rev-vdW-DF2 gives Ti(N(CH3)2)2(C2H4)Cl adsorbed on Al-terminated γ-TiAl(110) a r(C–C) within the adsorbate of 1.47 Å, a r_max(Ti–N), adsorbate-internal bonds of 2.35 Å, a r_max(C–N), adsorbate-internal bonds of 1.48 Å and an intra-adsorbate Ti–Cl bond length of 2.47 Å.
rev-vdW-DF2 predicts that Al(Me-amd)(CH3) adsorbed on Ru(0001) (Me-amd: N,N'-dimethylacetamidinate) has a r(C–C) within the adsorbate of 1.52 Å.